Calculated properties

At the r2SCAN0 level, a neutral Al-on-Ga antisite (next to 4 As) in Ga2Al3As3Sb2 in P1 (30-atom cell) shows a calculated largest energy gap near the Fermi level of 2.122 eV and a calculated gap between the highest occupied and lowest unoccupied levels of 2.122 eV.
According to HSE06@PBE, a (001) slab of zirconium germanate (ZrGeO4) (about 11 Å thick, with S for the outermost O) has an E_vac − E_VBM of 6.72 eV.